Computed values

r2SCAN+rVV10 predicts that BaPb4Se5 in I4/m has a shear modulus G of 24 GPa and a modulus of elasticity of 62 GPa.
r²SCAN predicts that Cu2SiSe2S in Cmc21 has a shear modulus G of 34 GPa and a modulus of elasticity of 89 GPa.
r²SCAN gives YTiSbO6 in Pna21 a shear modulus G of 99 GPa and a modulus of elasticity of 252 GPa.
r²SCAN predicts that N2 O1 Si2 in Pbcn has a shear modulus G of 102 GPa and a modulus of elasticity of 243 GPa. In the lab, N2 O1 Si2 (Cmc21) shows a shear modulus of 92 GPa (ceramic, hot-pressed) and a Young's modulus of 220 GPa (ceramic, hot-pressed).